We ran rev-vdW-DF2 on the band of the Si-O stretch of O bonded to C and Si (mixed with the symmetric Si-C stretch of CH3 bonded to Si; one mode per cell) at the reacting site after the step O-H* + SiMe3(OEt) → O-SiMe2(OEt)* + CH4 on α-cristobalite SiO2(101) with 4.9 single silanols per nm² (1.6 nm² cell) (remark: such values missed their lab check in r2SCAN+rVV10; the product may have lower forms) and found that its harmonic wavenumber is 721 cm⁻¹.